Formula  Case  Method  Remark  Bond cleavage energy at 0 K [eV]
gas-phase loss of an Cl atom from MoO2Cl2(thf), giving MoO2Cl(thf)  thf: tetrahydrofuran  B2GP-PLYP-D3(BJ)//ωB97X-D3(BJ)  not checked against measurements  3.62
vapor-phase elimination of atomic Cl from SnCl4(OH2) to give SnCl3(OH2)  -  CCSD(T)//ωB97X-D3(BJ)  not checked against measurements  3.51
gas-phase dissociation AsMe2(NHtBu) → AsMe2 + NHtBu  -  CCSD(T)//ωB97X-D3(BJ)  not checked against measurements  2.77
gas-phase dissociation ZrPh(OMe)3 → ZrPh(OMe)2 + OCH3  -  B2GP-PLYP-D3(BJ)//ωB97X-D3(BJ)  not checked against measurements  5.15
gas-phase dissociation Zr(tBu)(OMe)3 → Zr(tBu)(OMe)2 + OCH3  -  r2SCAN-D4//ωB97X-D3(BJ)  not checked against measurements  4.79
gas-phase dissociation Nb(tBu)Cl4 → Nb(tBu)Cl3 + Cl  -  B2GP-PLYP-D3(BJ)//ωB97X-D3(BJ)  not checked against measurements  3.03
gas-phase dissociation Si(SiMe3)F3 → Si(SiMe3)F2 + F  -  CCSD(T)//ωB97X-D3(BJ)  not checked against measurements  6.91
vapor-phase elimination of atomic Cl from TaClBr4 to give TaBr4  -  CCSD(T)//ωB97X-D3(BJ)  not checked against measurements  3.48
gas-phase dissociation Hdmamp → CH3C(CH2)(CH3)OH + NMe2  parent molecule: 1-dimethylamino-2-methyl-2-propanol  CCSD(T)//ωB97X-D3(BJ)  not checked against measurements  3.41
the gas-phase dissociation MgCp(OtBu) → Mg(OtBu) + Cp  -  r2SCAN-D4//ωB97X-D3(BJ)  not checked against measurements  3.37
gas-phase dissociation VEt4 → VEt3 + C2H5  -  PBE0-D3(BJ)//ωB97X-D3(BJ)  not checked against measurements  1.92
gas-phase dissociation La(NH2)(NEtMe)2 → La(NH2)(NEtMe) + NEtMe  -  B2GP-PLYP-D3(BJ)//ωB97X-D3(BJ)  not checked against measurements  3.50